First-principles data

CH<sub>2</sub>P<sub>4</sub> in P1, No. 1 / rev-vdW-DF2 / density ρ: 1.783 g cm⁻³ / average nearest-neighbor distance: 1.566 Å / lattice constant a: 3.998 Å / unit-cell edge length b: 6.108 Å / lattice constant c: 6.141 Å / average distance from the P site to its first coordination shell: 1.967 Å